Calculated properties

crystal	space group	system	functional	calculated largest gap near E$_F$ [eV]	calculated HOMO-LUMO energy gap ΔE$_{HL}$ [eV]
KAsS$_3$	P1, No. 1	sulfur-site selenium (SeS) (2-fold site), 1 in 18	PBEsol0	3.461	3.461